Computed values

Cs2KRbMg2Cd2Sb4 (Fmm2) by DFT (LDA) -> formation energy -0.54 eV per atom
Zr₂PdGe₂ (P4/mbm) by r2SCAN+D3(BJ)-ATM -> formation energy -0.86 eV per atom
VW (P4/nmm) by rev-vdW-DF2 (remark: doubtful: it includes the strain energy of another functional's geometry) -> formation energy -0.06 eV per atom
Sb₄As₂Te₃S (Cm) by PET-OMat-S (machine-learned potential) (remark: doubtful: it includes the strain energy of another functional's geometry) -> formation energy -0.05 eV per atom
Ba₃In₂Bi₃Sb (Cm) by MACE-MPA-0 (machine-learned potential) -> formation energy -0.67 eV per atom
Na₂TeF₆ (P312) by DFT-r2SCAN -> formation energy -2.56 eV per atom
RuCu5 (C2/m) by r2SCAN+SOC (remark: doubtful: it includes the strain energy of another functional's geometry) -> formation energy 0.13 eV per atom
Fe2Rh6B (Fm-3m) by DFT-HSE06 (remark: doubtful: it includes the strain energy of another functional's geometry) -> formation energy -0.37 eV per atom
Mg₂AuAg (Fm3̄m) by r2SCAN+D3(BJ)-ATM+SOC -> formation energy -0.44 eV per atom
MgLaCuGa₂ (I4̄m2) by r2SCAN+SOC (remark: doubtful: it includes the strain energy of another functional's geometry) -> formation energy -0.46 eV per atom
Nb₂Mo₈CuPtAl₄ (Cm) by DFT-HSE06 (remark: doubtful: it includes the strain energy of another functional's geometry) -> formation energy -0.16 eV per atom
La₃PdGe₃ (Imm2) by PET-OMat-S (machine-learned potential) -> formation energy -0.87 eV per atom
Au8Ag (I4/mmm) by PET-OMat-S (machine-learned potential) -> formation energy -0.03 eV per atom
Hf4Zn2In5 (P2/m) by DFT-HSE06 -> formation energy -0.24 eV per atom
Co7Pt (Fm-3m) by OFR2 -> formation energy 0.01 eV per atom
In₅CN₄ (I4/m) by vdW-DF-cx (remark: doubtful: it includes the strain energy of another functional's geometry) -> formation energy 0.31 eV per atom
Rb₂SrSe₂O₈ (R3̄m) by AM05 (remark: doubtful: it includes the strain energy of another functional's geometry) -> formation energy -1.33 eV per atom
V₂TaNb₂C₅ (C2/m) by PET-OMat-S (machine-learned potential) -> formation energy -0.49 eV per atom
CaCu₃Ge₄O₁₂ (Im3̄) by MACE-MPA-0 (machine-learned potential) -> formation energy -1.56 eV per atom
Sc₄RhPd₃ (P4/mmm) by r2SCAN+SOC (remark: doubtful: it includes the strain energy of another functional's geometry) -> formation energy -0.97 eV per atom
HfSc5Au8 (Cmmm) by DFT-HSE06 -> formation energy -0.70 eV per atom
AlBiO₃ (C2/m) by DFT-PBEsol -> formation energy -2.16 eV per atom
NiZrGeAs (P4/nmm) by r2SCAN+rVV10 -> formation energy -0.77 eV per atom
Rh₆Zn₅B (Immm) by PET-OMat-S (machine-learned potential) -> formation energy -0.31 eV per atom
LaAg2Sn2 (P4/nmm) by vdW-DF-cx -> formation energy -0.41 eV per atom
Ca₆SiGeO₂ (Fm3̄m) by DFT-HSE06 -> formation energy -1.56 eV per atom
FeSN (Pmn2₁) by DFT-HSE06 -> formation energy 0.07 eV per atom
GaAlAsSb (Pmm2) by SevenNet-l3i5 (machine-learned potential) -> formation energy -0.28 eV per atom
Ta₃HfO₈ (Pmmm) by TPSS (remark: doubtful: it includes the strain energy of another functional's geometry) -> formation energy -2.77 eV per atom
Ba5SrS5O (Cm) by r2SCAN+D3(BJ)-ATM -> formation energy -2.50 eV per atom
FrGaS₂ (C2/c) by DFT-HSE06 -> formation energy -1.14 eV per atom
NbRh (Pmma) by DFT-r2SCAN -> formation energy -0.45 eV per atom